Simulation summary

WPt (space group Amm2, #38), neutral vacant W site (VW) (next to 8 Pt and 4 W), 36-atom cell by BEEF-vdW → density of states within about 0.4 eV of the Fermi level 0.707 states/eV per atom
VRh$_3$ (space group P6$_3$/mmc, #194), neutral N in an interstitial position (N$_{i}$), 24-atom cell by HSE03 → density of states within about 0.4 eV of the Fermi level 0.582 states/eV per atom
MgNb2Ir2 (space group P4/mbm) by HSE06 hybrid DFT → density of states within about 0.4 eV of the Fermi level 0.457 states/eV per atom
Ti$_2$Ni$_2$Cu$_2$InAl (space group P$\bar{4}$m2, #115), neutral Cu-on-Ti antisite defect (CuTi) (14-fold site), 32-atom cell by HSE06 hybrid DFT → density of states within about 0.4 eV of the Fermi level 0.338 states/eV per atom
Ag$_3$Zn$_2$Al$_6$ (space group R$\bar{3}$m, #166), Zn-site Mg (MgZn), 1 in 8 by optPBE-vdW → density of states within about 0.4 eV of the Fermi level 0.333 states/eV per atom
Ag2Cu2EuGe4Sr (space group C222) by DFT (PBEsol) → density of states within about 0.4 eV of the Fermi level 0.898 states/eV per atom, spin polarisation near the Fermi level 65.03 %, shear modulus (Hill average) 41.70 GPa, Young's modulus (Hill average) 107.0 GPa, highest zone-centre vibration of the computed cell 243.8 cm⁻¹, largest spin moment on one atom 6.721 μB
MgTi$_4$InN$_2$ (space group P$\bar{6}$m2, #187) by MS1 → density of states within about 0.4 eV of the Fermi level 0.522 states/eV per atom
Y$_2$BiO$_2$ (space group I4/mmm, #139), Y-site In (InY), 1 in 10 by r2SCAN meta-GGA → density of states within about 0.4 eV of the Fermi level 0.128 states/eV per atom
CaZnIn (space group P31m) by DFT (PBEsol) → density of states within about 0.4 eV of the Fermi level 0.587 states/eV per atom
Sn$_2$ZrTiS$_4$Se$_4$ (space group P$\bar{1}$, #2) by r2SCAN+D3(BJ) → density of states within about 0.4 eV of the Fermi level 0.172 states/eV per atom, energy of mixing from SnZrS2Se2 and SnTiS2Se2 in the C2/m structure 4.444 meV/atom
RhAl$_5$ (space group I4/mcm, #140) by SCAN+rVV10 → density of states within about 0.4 eV of the Fermi level 0.316 states/eV per atom
Zr$_4$BTe$_4$ (space group C2/m, #12), Te-site Se (SeTe) (4-fold site), 1 in 12 by DFT (PBEsol) → density of states within about 0.4 eV of the Fermi level 0.367 states/eV per atom
Ba$_4$Pd$_5$Rh$_3$Cd$_4$ (space group Cm, #8) by DFT (PBEsol) → density of states within about 0.4 eV of the Fermi level 0.600 states/eV per atom, highest zone-centre vibration of the computed cell 215.0 cm⁻¹, energy of mixing from BaPd2Cd and BaRh2Cd in the Pmmn structure 28.16 meV/atom
Cd$_4$SnS$_5$ (space group I4/mmm, #139), neutral vacant Cd site (VCd) (site 1 of 2), 50-atom cell by r2SCAN+D3(BJ)-ATM → density of states within about 0.4 eV of the Fermi level 0.103 states/eV per atom
LaGa$_3$ (space group C2/m, #12), Ga-site Al (AlGa) (site 3 of 3), 1 in 24 by DFT (PBEsol) → density of states within about 0.4 eV of the Fermi level 0.286 states/eV per atom
WPd$_{12}$In$_3$ (space group P4/mmm, #123), neutral vacant Pd site (VPd) (site 4 of 5), 32-atom cell by HSE12s → density of states within about 0.4 eV of the Fermi level 0.320 states/eV per atom
UW$_3$N$_8$ (space group Pm$\bar{3}$m, #221) by WC → density of states within about 0.4 eV of the Fermi level 0.584 states/eV per atom
Hf$_5$CuPb$_3$ (space group P6$_3$/mcm, #193), Hf-site Ta (TaHf) (8-fold site), 5% Ta by HSE06 hybrid DFT → density of states within about 0.4 eV of the Fermi level 0.587 states/eV per atom
Hf$_2$TaSe$_6$, neutral vacant Hf site (VHf) in a sheet, 27-atom cell by rMS-RPBEl (remark: doubtful) → density of states within about 0.4 eV of the Fermi level 0.303 states/eV per atom
delta1-molybdenum mononitride, Mo-site Sc (ScMo), 12.5% Sc by HSE12s → density of states within about 0.4 eV of the Fermi level 0.347 states/eV per atom
Gd$_3$Ag$_3$SiGe$_2$ (space group P$\bar{6}$, #174) by r2SCAN meta-GGA → density of states within about 0.4 eV of the Fermi level 0.185 states/eV per atom, spin polarisation near the Fermi level 5.65 %, shear modulus (Hill average) 52.81 GPa, Young's modulus (Hill average) 132.1 GPa, highest zone-centre vibration of the computed cell 269.2 cm⁻¹, largest spin moment on one atom 7.093 μB
FeIn$_2$O$_4$ (space group I4$_1$/amd, #141), Fe-site Sb (SbFe), 1 in 4 by rev-vdW-DF2 → density of states within about 0.4 eV of the Fermi level 0.397 states/eV per atom, spin polarisation near the Fermi level -85.35 %, net spin moment of the cell 11.64 μB, largest spin moment on one atom 3.505 μB
ScMnNi$_4$ (space group F$\bar{4}$3m, #216), Ni-site Li (LiNi), 1 in 16 by HSE06 hybrid DFT → density of states within about 0.4 eV of the Fermi level 0.421 states/eV per atom, spin polarisation near the Fermi level -32.92 %, net spin moment of the cell 22.34 μB, largest spin moment on one atom 4.324 μB
RuPt$_2$NiAl$_4$ (space group I4/mmm, #139), neutral Ni-on-Ru antisite defect (NiRu), 32-atom cell by DFT-LDA → density of states within about 0.4 eV of the Fermi level 0.384 states/eV per atom